Calculated properties

| compound | space group | method | average distance between V and its 6 nearest neighbours [Å] |
|---|---|---|---|
| orthorhombic Mo<sub>2</sub>Nb<sub>3</sub>Si<sub>4</sub>V | Amm2 | DFT (r2SCAN) | 2.537 |